First-principles data

Calculations on B-precovered Mo(110) (23.2 B per nm²) with adsorbed MoO2I2 (1.12 nm² cell) with rev-vdW-DF2 yield a nearest-neighbour O_ads–B_surf distance of 1.38 Å, a d_max(Mo-I) within the adsorbate of 2.60 Å and a d_max(Mo-O) within the adsorbate of 1.84 Å.